Compound, Space group, Case, Functional, Result
NaBaAgSiO4, P-421m, -, HSE06 hybrid DFT, calculated direct band gap 3.53 eV; calculated energy gap including spin-orbit interaction 3.46 eV
ZrFeSi2, Pbam, (010) surface, r2SCAN meta-GGA, work function Φ 3.47 eV
pyrite-type CdS2(210) slab, -, -, r2SCAN+rVV10, surface energy σ 0.63 J/m^2
Ni2Pd3Pt5, P4/mmm, -, r2SCAN meta-GGA, modulus of rigidity (G) 79 GPa; Young's modulus E 213 GPa
Hf5W3O19(100) slab, P-1, -, the study of adsorption in HSE06+D4 (starting from r2SCAN's structures), energy of adsorption of H2O from the D4-corrected HSE06 hybrid functional -1.25 eV; energy of adsorption of NH3 from the D4-corrected HSE06 hybrid functional -1.58 eV; adsorption energy of H2O relative to that of NH3 at the HSE06-D4 level 0.33 eV
GaRhV2O8, C2/m, -, r2SCAN+U, crystallographic density Dx 4.76 g/cm^3; ΔE vs. competing phases -7 meV/atom
Rb3Pd9Ge4Si2, Imma, -, r2SCAN meta-GGA, ΔE vs. competing phases 45 meV/atom; N(EF) 0.20 per eV per atom
Ti2V2C3(201) slab, C2/m, -, r2SCAN meta-GGA, surface energy σ 2.52 J/m^2
KSc2OTe2, P4/mmm, -, DFT (PBEsol), bulk modulus K 43 GPa
HfNi10ZnGa8, I4/m, -, r2SCAN meta-GGA, modulus of rigidity (G) 53 GPa; Young's modulus E 143 GPa
Mg9Zn2As4Te5, R-3m, -, r2SCAN+rVV10, formation enthalpy -0.80 eV atom⁻¹
Li2SrBr4, C2/m, -, r2SCAN meta-GGA, volume per atom 31.0 A^3/atom
GaSnTaO6, P42nm, -, r2SCAN meta-GGA, magnetic moment per atom 0.00 Bohr magnetons per atom
KSr7Ir4Ta4O24, P-4, neutral O vacancy (VO), r2SCAN meta-GGA, ΔM_tot per vacancy 1.09 μB
HfPtGa, F-43m, -, r2SCAN meta-GGA, volume per atom 19.6 A^3/atom
Sr2Ca3Si2N6(001) slab, C2/m, -, r2SCAN meta-GGA, surface energy σ 1.14 J/m^2
Hg3MoTe2, P-6m2, -, r2SCAN meta-GGA, bulk modulus K 23 GPa
LuZr3N4(100) slab, Pm-3m, -, r2SCAN meta-GGA, surface energy σ 1.50 J/m^2
SrTa2N4, Cmcm, -, r2SCAN+rVV10, crystallographic density Dx 9.64 g/cm^3; ΔE vs. competing phases -24 meV/atom; E_coh per atom 6.75 eV atom⁻¹
C54 titanium digermanide(001) slab, -, -, r2SCAN+rVV10, work function Φ 4.21 eV
LaScS3, Pnma, Mg on Sc's site, "r2SCAN, against HSE06's band edges", donor level below the CBM 0.89 eV; depth of the impurity acceptor level above the top of the valence band 0.09 eV; ionisation energy of the defect's deepest level with respect to the closer band edge 0.09 eV
Mg8Be8PbSn15P32, P1, -, r2SCANh, calculated energy gap including spin-orbit interaction 1.43 eV; crystallographic density Dx 3.78 g/cm^3; ΔE vs. competing phases 53 meV/atom
Sn3(SO4)2(SeO4)4, P-3, -, r2SCAN+rVV10, modulus of rigidity (G) 28 GPa; Young's modulus E 68 GPa
La4Ni3O12, C2/m, -, r2SCAN meta-GGA, bulk modulus K 159 GPa